Relaxed structures from a DFT study of AlH(CH3)2 adsorbed on Al/Ir-terminated IrAl(110) precovered with 3.9 Al per nm²

They can include metastable forms and reference structures, such as a clean host or a free molecule. Learned potentials proposed many of the starting structures, and made any amorphous part.

A slab (Al37C2H7Ir32), relaxed in rev-vdW-DF2 with the first 32 atoms held:
78
Lattice="10.4141 0 0 -3.4714 9.8185 0 0 0 25" pbc="T T F"
Ir 0.868 1.227 6
Al 3.471 1.227 6
Ir 6.075 1.227 6
Al 8.678 1.227 6
Al 0 3.682 6
Ir 2.603 3.682 6
Al 5.207 3.682 6
Ir 7.81 3.682 6
Ir -0.868 6.136 6
Al 1.736 6.136 6
Ir 4.339 6.136 6
Al 6.943 6.136 6
Al -1.736 8.591 6
Ir 0.868 8.591 6
Al 3.471 8.591 6
Ir 6.075 8.591 6
Al 0 0 8.126
Ir 2.603 0 8.126
Al 5.207 0 8.126
Ir 7.81 0 8.126
Ir -0.868 2.455 8.126
Al 1.736 2.455 8.126
Ir 4.339 2.455 8.126
Al 6.943 2.455 8.126
Al -1.736 4.909 8.126
Ir 0.868 4.909 8.126
Al 3.471 4.909 8.126
Ir 6.075 4.909 8.126
Ir -2.603 7.364 8.126
Al 0 7.364 8.126
Ir 2.603 7.364 8.126
Al 5.207 7.364 8.126
Ir 0.884 1.242 10.208
Ir 6.056 1.228 10.227
Ir 2.597 3.67 10.232
Ir 7.807 3.698 10.23
Ir -0.868 6.121 10.235
Ir 4.349 6.146 10.231
Ir 0.881 8.597 10.233
Ir 6.067 8.571 10.206
Al 3.471 1.222 10.253
Al 8.67 1.234 10.286
Al -0.01 3.672 10.258
Al 5.211 3.68 10.283
Al 1.734 6.137 10.28
Al 6.949 6.14 10.252
Al -1.726 8.585 10.278
Al 3.476 8.603 10.25
Al 3.474 4.91 12.309
Al -3.46 9.809 12.251
Ir -0.862 2.443 12.376
Ir 4.33 2.437 12.379
Al 6.978 2.428 12.387
Ir 0.857 4.885 12.374
Ir 6.091 4.928 12.376
Ir -2.598 7.358 12.374
Al -0.011 7.371 12.372
Ir 2.623 7.383 12.368
Ir -0.857 9.817 12.374
Ir 4.343 9.808 12.36
Al 5.218 0.001 12.58
Al 1.714 2.418 12.604
Al -1.732 4.898 12.582
Al 5.233 7.395 12.602
Al 8.998 0.985 14.33
Al 5.174 3.714 14.252
Al 1.777 6.115 14.255
Al -1.895 8.708 14.272
H 5.608 7.201 15.838
H -2.224 8.914 15.891
Al 6.528 9.548 16.487
C 5.591 7.822 16.749
H 4.532 7.995 17.003
H 0.935 1.635 17.624
H 6.039 7.233 17.566
C 0.246 0.85 17.972
H 9.818 1.356 18.473
H 0.77 0.252 18.734

A slab (Al37C2H7Ir32), relaxed in rev-vdW-DF2 with the first 32 atoms held:
78
Lattice="10.4141 0 0 -3.4714 9.8185 0 0 0 25" pbc="T T F"
Ir 0.868 1.227 6
Al 3.471 1.227 6
Ir 6.075 1.227 6
Al 8.678 1.227 6
Al 0 3.682 6
Ir 2.603 3.682 6
Al 5.207 3.682 6
Ir 7.81 3.682 6
Ir -0.868 6.136 6
Al 1.736 6.136 6
Ir 4.339 6.136 6
Al 6.943 6.136 6
Al -1.736 8.591 6
Ir 0.868 8.591 6
Al 3.471 8.591 6
Ir 6.075 8.591 6
Al 0 0 8.126
Ir 2.603 0 8.126
Al 5.207 0 8.126
Ir 7.81 0 8.126
Ir -0.868 2.455 8.126
Al 1.736 2.455 8.126
Ir 4.339 2.455 8.126
Al 6.943 2.455 8.126
Al -1.736 4.909 8.126
Ir 0.868 4.909 8.126
Al 3.471 4.909 8.126
Ir 6.075 4.909 8.126
Ir -2.603 7.364 8.126
Al 0 7.364 8.126
Ir 2.603 7.364 8.126
Al 5.207 7.364 8.126
Ir 0.886 1.226 10.228
Ir 6.059 1.212 10.208
Ir 2.59 3.676 10.234
Ir 7.819 3.702 10.206
Ir -0.877 6.127 10.231
Ir 4.339 6.152 10.234
Ir 0.874 8.603 10.232
Ir 6.079 8.575 10.23
Al 3.471 1.233 10.253
Al 8.687 1.221 10.286
Al -0.004 3.67 10.251
Al 5.198 3.688 10.278
Al 1.738 6.136 10.28
Al 6.937 6.133 10.252
Al -1.739 8.593 10.283
Al 3.482 8.601 10.257
Al 6.932 2.464 12.251
Al -0.002 7.364 12.309
Ir 2.613 0.018 12.379
Ir 7.804 0.011 12.375
Al 10.379 0.026 12.387
Ir -0.872 2.464 12.361
Ir 4.329 2.456 12.375
Ir 0.848 4.89 12.368
Al 3.482 4.902 12.372
Ir 6.069 4.915 12.374
Ir 7.794 7.345 12.376
Ir 2.614 7.388 12.373
Al 5.229 0.036 12.604
Al 1.725 2.453 12.58
Al 8.653 4.878 12.602
Al 5.204 7.375 12.582
Al 8.359 1.468 14.33
Al 5.367 3.565 14.272
Al 1.695 6.158 14.255
Al -1.702 8.559 14.252
H 5.698 3.359 15.891
H 8.306 5.047 15.872
Al 7.35 2.706 16.492
C 8.295 4.423 16.781
H -1.068 4.239 17.061
H 5.976 0.8 17.596
H 7.833 5.014 17.589
C 6.67 1.574 17.959
H 7.503 1.054 18.459
H 6.146 2.167 18.724

A slab (Al37C2H7Ir32), relaxed in rev-vdW-DF2 with the first 32 atoms held:
78
Lattice="10.4141 0 0 -3.4714 9.8185 0 0 0 25" pbc="T T F"
Ir 0.868 1.227 6
Al 3.471 1.227 6
Ir 6.075 1.227 6
Al 8.678 1.227 6
Al 0 3.682 6
Ir 2.603 3.682 6
Al 5.207 3.682 6
Ir 7.81 3.682 6
Ir -0.868 6.136 6
Al 1.736 6.136 6
Ir 4.339 6.136 6
Al 6.943 6.136 6
Al -1.736 8.591 6
Ir 0.868 8.591 6
Al 3.471 8.591 6
Ir 6.075 8.591 6
Al 0 0 8.126
Ir 2.603 0 8.126
Al 5.207 0 8.126
Ir 7.81 0 8.126
Ir -0.868 2.455 8.126
Al 1.736 2.455 8.126
Ir 4.339 2.455 8.126
Al 6.943 2.455 8.126
Al -1.736 4.909 8.126
Ir 0.868 4.909 8.126
Al 3.471 4.909 8.126
Ir 6.075 4.909 8.126
Ir -2.603 7.364 8.126
Al 0 7.364 8.126
Ir 2.603 7.364 8.126
Al 5.207 7.364 8.126
Ir 0.881 1.233 10.234
Al 3.475 1.239 10.25
Ir 6.067 1.207 10.206
Ir 2.585 3.683 10.227
Ir 7.827 3.697 10.209
Ir -0.875 6.124 10.232
Ir 4.336 6.152 10.231
Ir 0.877 8.601 10.23
Ir 6.074 8.575 10.234
Al 8.688 1.221 10.278
Al 0 3.676 10.253
Al 5.199 3.688 10.286
Al 1.739 6.134 10.283
Al 6.932 6.126 10.258
Al -1.738 8.591 10.28
Al 3.477 8.594 10.251
Al 6.953 2.445 12.251
Al 0.002 7.364 12.309
Ir 2.623 0.019 12.368
Al 10.403 0.007 12.372
Ir 4.342 2.444 12.359
Ir -0.858 2.453 12.375
Ir 0.858 4.891 12.379
Al 3.506 4.882 12.387
Ir 6.08 4.896 12.377
Ir 7.8 7.339 12.374
Ir 2.62 7.383 12.375
Ir 4.345 9.812 12.373
Al 5.233 0.031 12.601
Al 1.746 2.455 12.58
Al 8.656 4.873 12.604
Al 5.21 7.352 12.582
Al 8.518 1.343 14.273
Al 5.524 3.437 14.331
Al 1.703 6.17 14.251
Al -1.695 8.57 14.255
H 2.152 9.615 15.773
H 8.179 1.547 15.89
Al 6.501 2.148 16.479
C 5.575 0.408 16.689
H 4.508 0.567 16.918
H 2.538 9.634 17.512
H 7.808 4.033 17.699
C 7.121 3.231 18.008
H 6.263 3.711 18.507
H 7.635 2.614 18.761

A slab (Al37C2H7Ir32), relaxed in rev-vdW-DF2 with the first 32 atoms held:
78
Lattice="10.4141 0 0 -3.4714 9.8185 0 0 0 25" pbc="T T F"
Ir 0.868 1.227 6
Al 3.471 1.227 6
Ir 6.075 1.227 6
Al 8.678 1.227 6
Al 0 3.682 6
Ir 2.603 3.682 6
Al 5.207 3.682 6
Ir 7.81 3.682 6
Ir -0.868 6.136 6
Al 1.736 6.136 6
Ir 4.339 6.136 6
Al 6.943 6.136 6
Al -1.736 8.591 6
Ir 0.868 8.591 6
Al 3.471 8.591 6
Ir 6.075 8.591 6
Al 0 0 8.126
Ir 2.603 0 8.126
Al 5.207 0 8.126
Ir 7.81 0 8.126
Ir -0.868 2.455 8.126
Al 1.736 2.455 8.126
Ir 4.339 2.455 8.126
Al 6.943 2.455 8.126
Al -1.736 4.909 8.126
Ir 0.868 4.909 8.126
Al 3.471 4.909 8.126
Ir 6.075 4.909 8.126
Ir -2.603 7.364 8.126
Al 0 7.364 8.126
Ir 2.603 7.364 8.126
Al 5.207 7.364 8.126
Ir 0.868 1.243 10.234
Ir 6.065 1.218 10.23
Ir 2.607 3.666 10.23
Ir 7.817 3.694 10.232
Ir -0.884 6.122 10.208
Ir 4.358 6.136 10.227
Ir 0.876 8.611 10.206
Al 3.467 8.579 10.25
Ir 6.061 8.585 10.234
Al 3.465 1.224 10.252
Al 8.681 1.227 10.28
Al 0.01 3.692 10.258
Al 5.203 3.684 10.283
Al 1.744 6.13 10.286
Al 6.943 6.142 10.253
Al -1.745 8.598 10.278
Al 6.941 2.454 12.309
Al -0.01 7.374 12.251
Ir 2.598 0.006 12.374
Ir 4.323 2.436 12.375
Ir -0.857 2.479 12.374
Ir 0.862 4.921 12.376
Al 3.436 4.936 12.387
Ir 6.085 4.927 12.379
Ir 2.6 7.374 12.36
Ir 7.8 7.365 12.375
Al -3.46 9.811 12.372
Ir 4.32 9.799 12.368
Al 1.733 2.466 12.582
Al -1.714 4.946 12.604
Al 5.197 7.363 12.58
Al 1.71 9.787 12.601
Al 8.637 1.248 14.255
Al 5.24 3.649 14.251
Al 1.419 6.38 14.33
Al -1.576 8.475 14.273
H 4.802 0.188 15.793
H -1.239 8.269 15.891
Al 0.435 7.658 16.481
C 1.365 9.392 16.708
H 2.429 9.227 16.948
H 4.397 0.167 17.526
H -0.88 5.764 17.68
C -0.195 6.564 17.998
H 0.66 6.08 18.499
H -0.714 7.175 18.753
